Calculated properties

Task: estimate the DFT (r2SCAN) result for Cu<sub>3</sub>RuLa<sub>2</sub>Ge<sub>4</sub> in P-4m2.
Answer: plasma frequency 2.97 eV, Fermi velocity v<sub>F</sub> (rms) 3.70 ×10⁵ m/s, product of electrical resistivity ρ and carrier mean free path λ 23.1 ×10⁻¹⁶ Ω m², minimum plasma frequency 2.52 eV, maximum plasma frequency 3.17 eV and product of bulk resistivity and mean free path (ρ<sub>0λ</sub>) along the optimal axis 21.0 ×10⁻¹⁶ Ω m²

Q: What does DFT (r2SCAN) give for ScGeO in P4/nmm?
A: The plasma frequency is 6.60 eV, the Fermi velocity v<sub>F</sub> (rms) is 12.1 ×10⁵ m/s, the product of electrical resistivity ρ and carrier mean free path λ is 14.4 ×10⁻¹⁶ Ω m², the minimum plasma frequency is 0.98 eV, the maximum plasma frequency is 8.06 eV and the product of bulk resistivity and mean free path (ρ<sub>0λ</sub>) along the optimal axis is 9.68 ×10⁻¹⁶ Ω m².

Q: What does DFT (r2SCAN) give for Co<sub>3</sub>MgP<sub>2</sub> in C2/m?
A: The plasma frequency is 2.36 eV, the Fermi velocity v<sub>F</sub> (rms) is 2.45 ×10⁵ m/s, the product of electrical resistivity ρ and carrier mean free path λ is 22.8 ×10⁻¹⁶ Ω m², the minimum plasma frequency is 1.12 eV, the maximum plasma frequency is 3.08 eV and the product of bulk resistivity and mean free path (ρ<sub>0λ</sub>) along the optimal axis is 13.0 ×10⁻¹⁶ Ω m².

Q: What does DFT (r2SCAN) give for CdEuP<sub>2</sub>O<sub>7</sub> in P-1?
A: The plasma frequency is 0.72 eV, the Fermi velocity v<sub>F</sub> (rms) is 1.22 ×10⁵ m/s, the product of electrical resistivity ρ and carrier mean free path λ is 278 ×10⁻¹⁶ Ω m², the minimum plasma frequency is 0.65 eV, the maximum plasma frequency is 0.76 eV and the product of bulk resistivity and mean free path (ρ<sub>0λ</sub>) along the optimal axis is 250 ×10⁻¹⁶ Ω m².

Q: What does DFT (r2SCAN) give for Co<sub>6</sub>Sc<sub>12</sub>Te in Im-3?
A: The plasma frequency is 2.01 eV, the Fermi velocity v<sub>F</sub> (rms) is 2.27 ×10⁵ m/s, the product of electrical resistivity ρ and carrier mean free path λ is 31.6 ×10⁻¹⁶ Ω m² and the transport spin polarization P<sub>t</sub> is -18 %.

Task: estimate the DFT (r2SCAN) result for VPd9Cu2 in P4/mmm.
Answer: plasma frequency 3.52 eV, Fermi velocity v<sub>F</sub> (rms) 2.54 ×10⁵ m/s, product of electrical resistivity ρ and carrier mean free path λ 11.9 ×10⁻¹⁶ Ω m², minimum plasma frequency 2.72 eV, maximum plasma frequency 3.86 eV and product of bulk resistivity and mean free path (ρ<sub>0λ</sub>) along the optimal axis 10.0 ×10⁻¹⁶ Ω m²

Task: estimate the DFT (r2SCAN) result for MnVB in P-62m.
Answer: plasma frequency 2.28 eV, Fermi velocity v<sub>F</sub> (rms) 2.65 ×10⁵ m/s, product of electrical resistivity ρ and carrier mean free path λ 26.0 ×10⁻¹⁶ Ω m², minimum plasma frequency 1.98 eV, maximum plasma frequency 2.78 eV and product of bulk resistivity and mean free path (ρ<sub>0λ</sub>) along the optimal axis 16.1 ×10⁻¹⁶ Ω m²

Q: What does DFT (r2SCAN) give for Au<sub>9</sub>Ag<sub>2</sub>Sb in P4/mmm?
A: The plasma frequency is 5.73 eV, the Fermi velocity v<sub>F</sub> (rms) is 9.31 ×10⁵ m/s, the product of electrical resistivity ρ and carrier mean free path λ is 14.7 ×10⁻¹⁶ Ω m², the minimum plasma frequency is 5.61 eV, the maximum plasma frequency is 5.79 eV and the product of bulk resistivity and mean free path (ρ<sub>0λ</sub>) along the optimal axis is 14.3 ×10⁻¹⁶ Ω m².

Q: What does DFT (r2SCAN) give for Ca2MgZn16 in R3m?
A: The plasma frequency is 4.86 eV, the Fermi velocity v<sub>F</sub> (rms) is 6.89 ×10⁵ m/s, the product of electrical resistivity ρ and carrier mean free path λ is 15.3 ×10⁻¹⁶ Ω m², the minimum plasma frequency is 4.70 eV, the maximum plasma frequency is 4.94 eV and the product of bulk resistivity and mean free path (ρ<sub>0λ</sub>) along the optimal axis is 15.1 ×10⁻¹⁶ Ω m².

Q: What does DFT (r2SCAN) give for Ti<sub>10</sub>Ge<sub>3</sub>Sb<sub>3</sub> in P-62m?
A: The plasma frequency is 2.11 eV, the Fermi velocity v<sub>F</sub> (rms) is 2.09 ×10⁵ m/s, the product of electrical resistivity ρ and carrier mean free path λ is 25.4 ×10⁻¹⁶ Ω m², the minimum plasma frequency is 1.55 eV, the maximum plasma frequency is 2.93 eV and the product of bulk resistivity and mean free path (ρ<sub>0λ</sub>) along the optimal axis is 14.3 ×10⁻¹⁶ Ω m².

Task: estimate the DFT (r2SCAN) result for Rh<sub>7</sub>Zr<sub>4</sub>Si<sub>6</sub> in Im-3m.
Answer: plasma frequency 2.05 eV, Fermi velocity v<sub>F</sub> (rms) 2.78 ×10⁵ m/s and product of electrical resistivity ρ and carrier mean free path λ 34.7 ×10⁻¹⁶ Ω m²

Q: What does DFT (r2SCAN) give for AgNi<sub>6</sub>W in P4/mmm?
A: The plasma frequency is 3.01 eV, the Fermi velocity v<sub>F</sub> (rms) is 3.15 ×10⁵ m/s, the product of electrical resistivity ρ and carrier mean free path λ is 19.3 ×10⁻¹⁶ Ω m², the minimum plasma frequency is 1.77 eV, the maximum plasma frequency is 3.47 eV and the product of bulk resistivity and mean free path (ρ<sub>0λ</sub>) along the optimal axis is 14.9 ×10⁻¹⁶ Ω m².

Task: estimate the DFT (r2SCAN) result for ZnMgCa in P2<sub>1</sub>/c.
Answer: plasma frequency 3.91 eV, Fermi velocity v<sub>F</sub> (rms) 5.03 ×10⁵ m/s, product of electrical resistivity ρ and carrier mean free path λ 17.5 ×10⁻¹⁶ Ω m², minimum plasma frequency 3.19 eV, maximum plasma frequency 4.71 eV and product of bulk resistivity and mean free path (ρ<sub>0λ</sub>) along the optimal axis 12.9 ×10⁻¹⁶ Ω m²

Task: estimate the DFT (r2SCAN) result for ordered TaW<sub>0.25</sub>Mo<sub>0.75</sub> in Pmmm.
Answer: plasma frequency 7.50 eV, Fermi velocity v<sub>F</sub> (rms) 7.51 ×10⁵ m/s, product of electrical resistivity ρ and carrier mean free path λ 7.28 ×10⁻¹⁶ Ω m², minimum plasma frequency 7.01 eV, maximum plasma frequency 7.90 eV and product of bulk resistivity and mean free path (ρ<sub>0λ</sub>) along the optimal axis 6.48 ×10⁻¹⁶ Ω m²

Task: estimate the DFT (r2SCAN) result for MnCr<sub>3</sub>W<sub>2</sub> in R-3m.
Answer: plasma frequency 2.41 eV, Fermi velocity v<sub>F</sub> (rms) 1.93 ×10⁵ m/s, product of electrical resistivity ρ and carrier mean free path λ 17.9 ×10⁻¹⁶ Ω m², minimum plasma frequency 2.36 eV, maximum plasma frequency 2.43 eV and product of bulk resistivity and mean free path (ρ<sub>0λ</sub>) along the optimal axis 17.9 ×10⁻¹⁶ Ω m²

Q: What does DFT (r2SCAN) give for ordered Mg<sub>0.6</sub>Zn<sub>0.4</sub> in P4<sub>2</sub>/mnm?
A: The plasma frequency is 5.90 eV, the Fermi velocity v<sub>F</sub> (rms) is 8.88 ×10⁵ m/s, the product of electrical resistivity ρ and carrier mean free path λ is 13.4 ×10⁻¹⁶ Ω m², the minimum plasma frequency is 5.89 eV, the maximum plasma frequency is 5.92 eV and the product of bulk resistivity and mean free path (ρ<sub>0λ</sub>) along the optimal axis is 13.2 ×10⁻¹⁶ Ω m².

Task: estimate the DFT (r2SCAN) result for Rh<sub>4</sub>Sr<sub>3</sub>Si<sub>4</sub> in Immm.
Answer: plasma frequency 3.24 eV, Fermi velocity v<sub>F</sub> (rms) 5.01 ×10⁵ m/s, product of electrical resistivity ρ and carrier mean free path λ 25.5 ×10⁻¹⁶ Ω m², minimum plasma frequency 1.85 eV, maximum plasma frequency 4.34 eV and product of bulk resistivity and mean free path (ρ<sub>0λ</sub>) along the optimal axis 15.5 ×10⁻¹⁶ Ω m²

Task: estimate the DFT (r2SCAN) result for Zn<sub>2</sub>Pt<sub>3</sub>Rh<sub>3</sub> in Pmmm.
Answer: plasma frequency 5.45 eV, Fermi velocity v<sub>F</sub> (rms) 4.89 ×10⁵ m/s, product of electrical resistivity ρ and carrier mean free path λ 9.03 ×10⁻¹⁶ Ω m², minimum plasma frequency 4.91 eV, maximum plasma frequency 5.75 eV and product of bulk resistivity and mean free path (ρ<sub>0λ</sub>) along the optimal axis 8.30 ×10⁻¹⁶ Ω m²

Task: estimate the DFT (r2SCAN) result for Re<sub>2</sub>Tm in P6<sub>3</sub>/mmc.
Answer: plasma frequency 4.08 eV, Fermi velocity v<sub>F</sub> (rms) 4.12 ×10⁵ m/s, product of electrical resistivity ρ and carrier mean free path λ 13.3 ×10⁻¹⁶ Ω m², minimum plasma frequency 3.97 eV, maximum plasma frequency 4.28 eV and product of bulk resistivity and mean free path (ρ<sub>0λ</sub>) along the optimal axis 11.6 ×10⁻¹⁶ Ω m²

Q: What does DFT (r2SCAN) give for LaCoAl2 in Cmcm?
A: The plasma frequency is 3.35 eV, the Fermi velocity v<sub>F</sub> (rms) is 4.38 ×10⁵ m/s, the product of electrical resistivity ρ and carrier mean free path λ is 20.2 ×10⁻¹⁶ Ω m², the minimum plasma frequency is 3.10 eV, the maximum plasma frequency is 3.51 eV and the product of bulk resistivity and mean free path (ρ<sub>0λ</sub>) along the optimal axis is 18.3 ×10⁻¹⁶ Ω m².

Task: estimate the DFT (r2SCAN) result for Al<sub>3</sub>Ir<sub>2</sub>Mg<sub>2</sub> in C2/m.
Answer: plasma frequency 4.57 eV, Fermi velocity v<sub>F</sub> (rms) 6.01 ×10⁵ m/s, product of electrical resistivity ρ and carrier mean free path λ 15.0 ×10⁻¹⁶ Ω m², minimum plasma frequency 3.48 eV, maximum plasma frequency 5.39 eV and product of bulk resistivity and mean free path (ρ<sub>0λ</sub>) along the optimal axis 12.0 ×10⁻¹⁶ Ω m²

Task: estimate the DFT (r2SCAN) result for TiZrSe in P4/nmm.
Answer: plasma frequency 2.46 eV, Fermi velocity v<sub>F</sub> (rms) 3.00 ×10⁵ m/s, product of electrical resistivity ρ and carrier mean free path λ 28.5 ×10⁻¹⁶ Ω m², minimum plasma frequency 1.53 eV, maximum plasma frequency 2.81 eV and product of bulk resistivity and mean free path (ρ<sub>0λ</sub>) along the optimal axis 21.7 ×10⁻¹⁶ Ω m²

Task: estimate the DFT (r2SCAN) result for Ti4AlGeC2 in P-6m2.
Answer: plasma frequency 3.73 eV, Fermi velocity v<sub>F</sub> (rms) 4.47 ×10⁵ m/s, product of electrical resistivity ρ and carrier mean free path λ 16.3 ×10⁻¹⁶ Ω m², minimum plasma frequency 2.91 eV, maximum plasma frequency 4.08 eV and product of bulk resistivity and mean free path (ρ<sub>0λ</sub>) along the optimal axis 13.9 ×10⁻¹⁶ Ω m²

Task: estimate the DFT (r2SCAN) result for Ti<sub>2</sub>As in Pnma.
Answer: plasma frequency 2.76 eV, Fermi velocity v<sub>F</sub> (rms) 2.40 ×10⁵ m/s, product of electrical resistivity ρ and carrier mean free path λ 16.6 ×10⁻¹⁶ Ω m², minimum plasma frequency 2.36 eV, maximum plasma frequency 3.15 eV and product of bulk resistivity and mean free path (ρ<sub>0λ</sub>) along the optimal axis 12.6 ×10⁻¹⁶ Ω m²